Mo4S7Te (P3m1), neutral Mo vacancy (site 4 of 4), 36-atom cell by rVV10 -> calculated energy separation between the highest filled and lowest empty states 0.000 eV
intermetallic LaNi$_{2}$Zn$_{5}$ (Immm) by PET-OMat-S (machine-learned potential) -> Hill shear modulus 25.53 GPa, VRH Young's modulus 69.20 GPa, isotropic Poisson ratio (VRH) 0.355, longitudinal wave speed c$_{L}$ in a polycrystal 3.969 km/s, polycrystalline transverse sound velocity 1.881 km/s, Debye temperature (elastic) 246.1 K
tin silicide SnSi$_{3}$ (P$\bar{4}$m2), substitutional Al impurity at the Sn site (Al$_{\mathrm{Sn}}$) (site 2 of 2), with 8.33% aluminum by DFT-r2SCAN -> a-axis length 4.015 angstrom, cell length c 17.32 angstrom, average of the 4 shortest interatomic distances from the doping site 2.459 angstrom, volume change per atom -0.728 %
tungsten carbide W$_{2}$C (P$\bar{3}$1m), substitutional Na impurity at the W site (Na$_{\mathrm{W}}$), 1 out of 18 by DFT-r2SCAN -> a-axis length 5.222 angstrom, cell length c 4.784 angstrom, average of the 3 shortest interatomic distances from the doping site 2.225 angstrom, volume change per atom 0.796 %
intermetallic YSc$_{2}$Pd$_{4}$Zn (R$\bar{3}$m), (11$\bar{2}$0) facet, 4.6 Å thin film by DFT-HSE06 -> density of states N(E) averaged over approximately E$_{F}$ ± 0.2 eV 0.525 states/eV per atom
intermetallic TiCu$_{3}$ (P6$_{3}$/mmc), substitutional Li impurity at the Cu site (Li$_{\mathrm{Cu}}$), 1 out of 18 by r2SCAN+rVV10 -> substitution energy 0.5 eV
nickel vanadium oxide NiVO$_{4}$ (Imma), substitutional W impurity at the vanadium site (W$_{\mathrm{V}}$), 1 out of 6 by DFT-r2SCAN -> a-axis length 5.753 angstrom, cell length b 6.145 angstrom, cell length c 6.739 angstrom, average of the 6 shortest interatomic distances from the doping site 1.927 angstrom, volume change per atom 1.665 %
intermetallic Ba$_{2}$Au$_{5}$Ga (I4mm), (1 0 0) facet, 13.0 Å thin film by HSE12 (remark: doubtful: the cells may differ in a second way, such as a distortion that only some of them made, so their differences needn't come from the stated change) -> density of states N(E) averaged over approximately E$_{F}$ ± 0.2 eV 0.343 states/eV per atom
intermetallic V$_{4}$Cr (R$\bar{3}$m) by DFT-r2SCAN -> density of states N(E) averaged over approximately E$_{F}$ ± 0.4 eV 1.271 states/eV per atom
Ti3B4 (Immm), (010) surface, 6.5 Å film by MS-B86bl -> work function φ 4.2 eV
intermetallic Ta$_{2}$RuNiSn$_{2}$ (I$\bar{4}$2d) by DFT-PBEsol -> calculated VBM–CBM gap 0.3 eV
strontium lutetium bismuth oxide Sr$_{2}$LuBiO$_{6}$ (C2/m), neutral native Sr interstitial (Sr$_{\mathrm{i}}$), 30-atom cell, chemical potentials of the pure elements by SOGGA (remark: doubtful: it includes the strain energy of another functional's geometry) -> energy of formation 0.9 eV
intermetallic LaAl$_{4}$ (I4/mmm), neutral Al vacancy (V$_{\mathrm{Al}}$) (4-fold site), periodic cell with 25 atoms by DFT-HSE06 -> density of states N(E) averaged over approximately E$_{F}$ ± 0.4 eV 0.390 states/eV per atom
intermetallic FrZnBi (P$\bar{6}$m2), (11$\bar{2}$0) facet, 11.7 Å thin film by DFT-HSE06 -> calculated VBM–CBM gap 0.9 eV
intermetallic Sc$_{5}$Ru$_{4}$In (P4/mmm), (1 1 0) facet, 6.8 Å thin film by DFT-HSE06 (remark: doubtful: it includes the strain energy of another functional's geometry) -> γ$_{surf}$ 2.0 J/m^2
gadolinium palladium silicide GdPd$_{2}$Si (Pnma), (1 0 0) facet, 11.0 Å thin film by HISS -> net magnetization 1.8 μ_B/atom